Calculated properties

[LDA] Co4Ni (space group I4/m): net magnetic moment μ = 1.4 μ_B/atom
[r2SCAN] KNaO (space group Cmmm): cell volume per atom = 21 Å³ per atom
[r²SCAN+D3(BJ)-ATM] InO4W (space group P21/c), substitutional S impurity at the O site (S_O) (2-fold site), sublattice concentration 1/16 (remark: doubtful: it includes the strain energy of another functional's geometry): energy of substitution = 3.7 eV
[r2SCAN] MgTe (magnesium telluride) (space group P42/mnm), (100) facet, d_slab = 7.8 Å: ionisation energy = 6.2 eV